compound  symmetry  system  theory  remark  ΔEf [eV]
chalcopyrite CuInSe₂  -  neutral interstitial Cu (Cuᵢ), 32-atom host supercell, chemical potentials taken from the elemental phases  r²SCAN  -  1.95
beta-Si₃N₄  -  neutral Si vacancy defect (VSi), 28-atom simulation cell, N-rich chemical potentials  GGA-PBEsol  -  8.96
CsGaS2-mC16  C2/c  neutral Ga vacancy, 32-atom cell, from the pure elements  r²SCAN  -  4.58
Li₂Mg  #63  neutral Li antisite on the Mg site (LiMg), 36-atom simulation cell, Li-rich chemical potentials  PBE+D3(BJ)  doubtful: it includes the strain energy of another functional's geometry  0.02
Cd₂Sb₂O₇  #227  neutral Sb vacancy defect (VSb), 44-atom host supercell, chemical potentials taken from the elemental phases  r²SCAN  doubtful: it includes the strain energy of another functional's geometry  13.80
Zr₂CSi  #26  neutral Si vacancy defect (VSi), 32-atom host supercell, chemical potentials taken from the elemental phases  GGA-PBEsol  -  1.57
CuCrS₂  #160  neutral Cr antisite on the Cu site (CrCu), 28-atom host supercell, chemical potentials taken from the elemental phases  GGA-PBEsol  -  0.74
Bi₃SbTe₆  #8  neutral Te vacancy defect (VTe) (site 4 of 6), 30-atom host supercell, chemical potentials taken from the elemental phases  MACE-MPA-0+D3(BJ) (machine-learned potential)  -  1.56
Ag₂CuAl₂  #71  neutral Cu vacancy defect (VCu), 35-atom host supercell, chemical potentials taken from the elemental phases  PET-OMat-S (machine-learned potential)  -  0.51
Li₃Au  #225  neutral Li vacancy defect (VLi) (next to 8 Li), 32-atom simulation cell, Au-rich chemical potentials  PBE+D3  doubtful: it includes the strain energy of another functional's geometry  0.07
In2Ga3AlAs6  Cm  neutral Ga-on-In antisite (site 1 of 2), 36-atom cell, from the pure elements  MACE-MPA-0 (machine-learned potential)  -  -0.29
zinc-blende ZnSe  #216  neutral interstitial Zn (Znᵢ), 32-atom simulation cell, Se-rich chemical potentials  MACE-MPA-0+D3(BJ) (machine-learned potential)  -  3.63
GaSb  #119  neutral Sb vacancy defect (VSb), 32-atom simulation cell, Ga-rich chemical potentials  GGA-PBE  -  0.90
WGe2SiO8  Immm  neutral W-on-Ge antisite, 24-atom cell, from the pure elements  r²SCAN  doubtful: it includes the strain energy of another functional's geometry  -0.01
ScInN₂  #164  neutral Sc vacancy defect (VSc) (site 1 of 2), 36-atom host supercell, chemical potentials taken from the elemental phases  LDA  doubtful: it includes the strain energy of another functional's geometry  9.57
Zn₄S₃Se  #38  neutral Se vacancy defect (VSe), 48-atom host supercell, chemical potentials taken from the elemental phases  GGA-PBE  -  3.13
AlInGa₂S₆  #146  neutral S vacancy defect (VS) (site 2 of 2), 30-atom host supercell, chemical potentials taken from the elemental phases  PET-OMAD-S+D3(BJ) (machine-learned potential)  -  2.66
Ge₇Si  #156  neutral Ge vacancy defect (VGe) (site 1 of 7), 32-atom simulation cell, Si-rich chemical potentials  GGA-PBE  -  2.28
Pt₃Zn₃Al₂  #6  neutral Zn vacancy defect (VZn) (next to 3 Al, 6 Pt and 4 Zn), 32-atom host supercell, chemical potentials taken from the elemental phases  GGA-PBEsol  -  1.03
TiS2  I41/amd  neutral S interstitial, 24-atom cell, S-rich  GGA-PBEsol  -  1.14
KZnBi  P4/nmm  neutral Zn vacancy, 24-atom cell, from the pure elements  GGA-PBEsol  doubtful  0.58
HfZrC₂  #166  neutral O in an interstitial position (Oᵢ), 28-atom host supercell, chemical potentials taken from the elemental phases  MACE-MPA-0 (machine-learned potential)  -  0.08
stannite Cu₂CdGeSe₄  #121  neutral Ge antisite on the Cu site (GeCu), 32-atom host supercell, chemical potentials taken from the elemental phases  GGA-PBE  -  1.54
Hf₂NbTi₃C₆  #12  neutral C vacancy defect (VC) (next to 2 Hf, 1 Nb and 3 Ti), 24-atom host supercell, chemical potentials taken from the elemental phases  GGA-PBEsol  doubtful: it includes the strain energy of another functional's geometry  1.10